DFT results

Compound; Symmetry; Method; Result
CaBe2As2; P-3m1; HSE06 with spin-orbit coupling where it matters, at 300 K; density-of-states mass of the holes in HSE06 0.27 mₑ
Cd3Te2S; P3m1; HSE06 with spin-orbit coupling where it matters, at 300 K; density-of-states mass of the holes in HSE06 0.46 mₑ
Ca3AlAs3; Pnma; HSE06 with spin-orbit coupling where it matters, at 300 K; density-of-states mass of the holes in HSE06 0.52 mₑ
CdBeS2; Pna21; HSE06 with spin-orbit coupling where it matters, at 300 K; density-of-states mass of the holes in HSE06 1.08 mₑ
chalcopyrite MgSiAs2; I-42d; HSE06; "density-of-states mass of the holes in HSE06 0.36 mₑ; complexity factor of the holes in HSE06 0.9; hole mass in HSE06, in the lightest direction 0.25 mₑ; hole mass in HSE06, in the heaviest direction 0.53 mₑ; least vertical distance from the holes' band to the next, near its edge, in HSE06 0.20 eV; assured complexity factor of the holes in HSE06 0.9"
NiAs-type BeSe; -; HSE06 with spin-orbit coupling where it matters, at 300 K; density-of-states mass of the holes in HSE06 1.14 mₑ
cubic ZnTe; -; HSE06 with spin-orbit coupling where it matters, at 300 K; density-of-states mass of the holes in HSE06 0.73 mₑ
ZnO; F-43m; HSE06 with spin-orbit coupling where it matters, at 300 K; density-of-states mass of the holes in HSE06 2.80 mₑ